According to HSE06, Ba4TiBi4 [C2/c] has a calculated band-gap energy of 1.2 eV. According to r2SCAN, orthorhombic Co₅Pt₄ intermetallic [No. 63] has a highest magnetic moment on any atom of 2.15 μ_B and an energy advantage of parallel spin alignment over the best alternative arrangement of 116 meV per magnetic atom. According to r2SCAN, cubic Sc₃Ti₄WRu₄Os₄(3 1 1) [No. 225] has an E_surf of 3.0 J m-2. At the r2SCAN level, monoclinic calcium samarium gallium oxide (CaSm₂Ga₂O₇) [No. 9] (remark: 4f moments left out) shows a total magnetic moment per atom of 0.0 μB/atom.